N-decorated O vacancy near the interface of amorphous Al$_2$O$_3$ on amorphous InGa$_3$Zn$_2$O$_8$, 0.3 angstroms inside the InGa$_3$Zn$_2$O$_8$ (amorphous) from interface 1 by HISS (remark: one site in one model; a metastable level in HSE06; the glass itself may hold the carrier; includes a wider rearrangement of the stack; the same calculation in HSE06 missed its lab check) → +2/+1 trap level above the valence band edge of amorphous InGa$_3$Zn$_2$O$_8$ 3.01 eV
W on Ga's site with added H near the interface of amorphous HfO2 on amorphous InGa3Zn2O8, 1.5 Å into the amorphous InGa3Zn2O8 from interface 1 by TASK (remark: one site in one model; one charge is only metastable; the glass itself may hold the carrier; includes a wider rearrangement of the stack; the same calculation in HSE06 missed its lab check) → +4/+3 trap level above the valence band edge of amorphous InGa$_3$Zn$_2$O$_8$ 3.00 eV, +3/+2 trap level above the valence band edge of amorphous InGa$_3$Zn$_2$O$_8$ 3.27 eV, +3/+1 trap level above the valence band edge of amorphous InGa$_3$Zn$_2$O$_8$ 3.08 eV, +2/+1 trap level above the valence band edge of amorphous InGa$_3$Zn$_2$O$_8$ 2.89 eV, +1/0 trap level above the valence band edge of amorphous InGa$_3$Zn$_2$O$_8$ 3.59 eV